Computed values

| crystal | system | theory | remark | total electron-impact ionization cross section at 8 eV [Å²] | total electron-impact ionization cross section at 10 eV [Å²] | total electron-impact ionization cross section at 12 eV [Å²] | total electron-impact ionization cross section at 15 eV [Å²] | total electron-impact ionization cross section at 20 eV [Å²] | total electron-impact ionization cross section at 30 eV [Å²] |
|---|---|---|---|---|---|---|---|---|---|
| gaseous Ru(PF3)2 | name: bis(trifluorophosphine)ruthenium | binary-encounter-Bethe (BEB) theory on Hartree-Fock orbitals with an ωB97M-V threshold | not checked against measurements; Hartree-Fock's electronic state may differ from DFT's; a ground state's spin is unsure | 0.0256 | 0.212 | 0.713 | 1.74 | 3.64 | 8.10 |
| gaseous Mo(CO)2 | name: dicarbonylmolybdenum | binary-encounter-Bethe (BEB) theory on Hartree-Fock orbitals with an ωB97M-V threshold | not checked against measurements; Hartree-Fock's electronic state may differ from DFT's; a ground state's spin is unsure | 0.125 | 0.798 | 1.72 | 2.89 | 4.99 | 8.22 |
| gaseous HfF(NMe2) | name: (dimethylamido)fluorohafnium | binary-encounter-Bethe (BEB) theory on Hartree-Fock orbitals with an ωB97M-V threshold | not checked against measurements; Hartree-Fock's electronic state may differ from DFT's | 0.594 | 1.55 | 2.52 | 3.79 | 6.20 | 9.80 |
| gaseous CuCp(SMe2) | name: (cyclopentadienyl)(dimethyl sulfide)copper | binary-encounter-Bethe (BEB) theory on Hartree-Fock orbitals with an ωB97M-V threshold | not checked against measurements; its ionization threshold is unsure; Hartree-Fock's electronic state may differ from DFT's | 0.488 | 1.47 | 2.43 | 4.19 | 8.11 | 14.5 |
| gaseous TiMeCl | name: chloro(methyl)titanium | binary-encounter-Bethe (BEB) theory on Hartree-Fock orbitals with an ωB97M-V threshold | not checked against measurements; Hartree-Fock's electronic state may differ from DFT's | 0.0383 | 0.244 | 0.631 | 2.03 | 4.54 | 7.58 |
| gaseous Te(NH2)(NEtMe) | name: amido(ethylmethylamido)tellurium | binary-encounter-Bethe (BEB) theory on Hartree-Fock orbitals with an ωB97M-V threshold | not checked against measurements | 0.00403 | 0.735 | 1.69 | 3.56 | 7.25 | 12.6 |
| gaseous Ti(NEt2)2 | name: bis(diethylamido)titanium | binary-encounter-Bethe (BEB) theory on Hartree-Fock orbitals with an ωB97M-V threshold | not checked against measurements; Hartree-Fock's electronic state may differ from DFT's | 0.417 | 1.12 | 2.11 | 4.66 | 11.0 | 20.4 |
| gaseous HfH(NMe2)2 | name: bis(dimethylamido)hydridohafnium | binary-encounter-Bethe (BEB) theory on Hartree-Fock orbitals with an ωB97M-V threshold | not checked against measurements; Hartree-Fock's electronic state may differ from DFT's | 0.599 | 1.23 | 2.36 | 4.41 | 8.71 | 14.9 |
| gaseous Fe(OH)(Me-amd) | name: (N,N'-dimethylacetamidinato)(hydroxo)iron | binary-encounter-Bethe (BEB) theory on Hartree-Fock orbitals with an ωB97M-V threshold | not checked against measurements; Hartree-Fock's electronic state may differ from DFT's | 0.127 | 0.566 | 1.06 | 2.47 | 5.93 | 11.5 |
| gaseous WO(NH2)2 | name: diamidooxotungsten | binary-encounter-Bethe (BEB) theory on Hartree-Fock orbitals with an ωB97M-V threshold | not checked against measurements; Hartree-Fock's electronic state may differ from DFT's | 0.210 | 0.766 | 1.28 | 2.47 | 4.71 | 8.00 |
| gaseous W(C2Me2)(CO)4 | name: (2-butyne)tetracarbonyltungsten | binary-encounter-Bethe (BEB) theory on Hartree-Fock orbitals with an ωB97M-V threshold | not checked against measurements; Hartree-Fock's electronic state may differ from DFT's | 0.135 | 0.845 | 2.01 | 3.88 | 7.87 | 15.4 |
| gaseous LaH | name: lanthanum monohydride | binary-encounter-Bethe (BEB) theory on Hartree-Fock orbitals with an ωB97M-V threshold | not checked against measurements; its ionization threshold is unsure; Hartree-Fock's electronic state may differ from DFT's; spin-contaminated | 2.54 | 4.15 | 5.64 | 7.20 | 8.60 | 9.44 |
| gaseous VCp2 | name: bis(cyclopentadienyl)vanadium | binary-encounter-Bethe (BEB) theory on Hartree-Fock orbitals with an ωB97M-V threshold | not checked against measurements; Hartree-Fock's electronic state may differ from DFT's | 0.464 | 1.66 | 3.38 | 5.82 | 10.9 | 18.5 |
| gaseous Nb(NH2)3 | name: triamidoniobium | binary-encounter-Bethe (BEB) theory on Hartree-Fock orbitals with an ωB97M-V threshold | not checked against measurements; Hartree-Fock's electronic state may differ from DFT's | 0.262 | 0.714 | 1.62 | 3.17 | 5.95 | 9.66 |
| gaseous Zr(NEt2) | name: (diethylamido)zirconium | binary-encounter-Bethe (BEB) theory on Hartree-Fock orbitals with an ωB97M-V threshold | not checked against measurements; Hartree-Fock's electronic state may differ from DFT's; a ground state's spin is unsure | 1.67 | 3.12 | 4.47 | 6.38 | 9.99 | 14.8 |
| gaseous Ru(Me-amd)(CO) | name: carbonyl(N,N'-dimethylacetamidinato)ruthenium | binary-encounter-Bethe (BEB) theory on Hartree-Fock orbitals with an ωB97M-V threshold | not checked against measurements; Hartree-Fock's electronic state may differ from DFT's | 0.282 | 0.885 | 1.95 | 3.94 | 8.35 | 15.2 |